Computed values

When the entrance-channel complex of the gas-phase WHF5 + AlH3 → WH2F4 + AlH2F exchange reaction (singlet state) is calculated with ωB97X-D3(BJ), the W–F separation for the bond that undergoes scission in the reaction is 1.84 Å, the Mayer bond order (MBO) of the W–F bond cleaved during the reaction is 1.08, the Al–H separation for the bond that undergoes scission in the reaction is 1.72 Å, the Mayer bond order (MBO) of the Al–H bond cleaved during the reaction is 0.37, the separation of the tungsten and hydrogen atoms between which the reaction forms a bond is 1.82 Å and the W–H Mayer BO (bond made in the reaction) is 0.53.
When the TS of the ligand exchange WO(C2H5)F3(g) + Zn(C2H5)2(g) → WO(C2H5)2F2(g) + Zn(C2H5)F(g) (reaction path with 2S+1 = 1) is calculated with ωB97X-D3(BJ), the distance between the W and F atoms of the bond being broken is 1.93 Å, the W-F Mayer bond order (breaking bond) is 0.78, the distance between the Zn and C atoms of the bond being broken is 1.99 Å, the Zn-C Mayer bond order (breaking bond) is 0.87, the length of the developing tungsten–carbon bond is 3.03 Å and the Mayer bond order of the developing tungsten–carbon bond is 0.13.